We ran r2SCAN meta-GGA on orthorhombic Mo₂W (Cmcm) and found that its λ is 0.352 and its conduction-electron mean free path at 300 K is 14.39 nm.
We ran r2SCAN meta-GGA on orthorhombic AlAgTi (Immm) and found that its λ is 0.580 and its conduction-electron mean free path at 300 K is 2.631 nm.
We ran GGA-PBEsol on monoclinic WTaC (Cm) and found that its λ is 0.433 and its conduction-electron mean free path at 300 K is 4.872 nm.
We ran r2SCAN meta-GGA on cubic W₅Ti₃ (Im3̄m) and found that its λ is 0.906 and its conduction-electron mean free path at 300 K is 3.254 nm.